{"formula": "Ni", "sg": "Fm-3m", "case": "ledge along [011] on the (100)-oriented surface, non-reconstructed (5 -1 1) vicinal slab, 1 ML step height, 6.1 Å terrace width", "xc": "r²SCAN+rVV10 on rescaled PBEsol geometries", "remark": "such dipoles came out smaller than the few measured ones", "dipole moment per step-edge period μ_step (positive for a work function decrease) [D]": 0.116}
{"formula": "Pt", "sg": "Fm-3m", "case": "{100}-microfaceted close-packed step (A step) on the (111) surface, non-reconstructed (335) vicinal slab, 1 ML step height, 8.8 Å terrace width", "xc": "r²SCAN+rVV10 on rescaled PBEsol geometries", "remark": "run without spin, though a magnetic state lies lower; such dipoles came out smaller than the few measured ones", "dipole moment per step-edge period μ_step (positive for a work function decrease) [D]": 0.071}